DFT results

According to SevenNet-l3i5 (machine-learned potential), GaAlO$_3$ (R3c) has a ΔH$_f$ of -2.41 eV atom⁻¹. According to DFT-LDA, AlBN$_2$ (Cm) has a ΔH$_f$ of -1.40 eV atom⁻¹. At the DFT (PBE) level, rhombohedral bismuth iron oxide shows a ΔH$_f$ of -1.24 eV atom⁻¹. At the DFT (r2SCAN) level, ordered Sn$_{0.125}$Si$_{0.875}$ (R3) shows a ΔH$_f$ of 0.23 eV atom⁻¹. At the RPBE level, Ru$_2$BSb (P2$_1$) shows a ΔH$_f$ of 0.22 eV atom⁻¹. At the DFT (PBEsol) level, L10 PtZn (P4/mmm) shows a ΔH$_f$ of -0.56 eV atom⁻¹. At the SevenNet-l3i5 (machine-learned potential) level, FePtAs (P$\bar{6}$2m) shows a ΔH$_f$ of -0.04 eV atom⁻¹. According to DFT (PBE), Li$_2$HfWO$_6$ (R3) has a ΔH$_f$ of -2.58 eV atom⁻¹. At the DFT (PBE) level, ZrVC2 (P4/mmm) (remark: doubtful: it includes the strain energy of another functional's geometry) shows a ΔH$_f$ of -0.49 eV atom⁻¹. According to DFT (PBE), BaSrZrPbO$_6$ (F$\bar{4}$3m) has a ΔH$_f$ of -2.46 eV atom⁻¹. According to DFT (PBE), RuCo (P3m1) (remark: doubtful: it includes the strain energy of another functional's geometry) has a ΔH$_f$ of 0.14 eV atom⁻¹. According to DFT (PBEsol), AlAg (P4/nmm) has a ΔH$_f$ of -0.10 eV atom⁻¹. According to PBE+rVV10L, WRe3S2Se6 (P3m1) (remark: doubtful: it includes the strain energy of another functional's geometry) has a ΔH$_f$ of -0.26 eV atom⁻¹. At the SevenNet-0 (machine-learned potential) level, LiGaF$_4$ (R$\bar{3}$m) shows a ΔH$_f$ of -2.54 eV atom⁻¹. At the DFT (PBEsol) level, Pd2CeSi2 (#139) shows a ΔH$_f$ of -0.94 eV atom⁻¹. At the BLYP level, ScMnCo (Imma) (remark: not the ground state; doubtful: it includes the strain energy of another functional's geometry) shows a ΔH$_f$ of -0.26 eV atom⁻¹.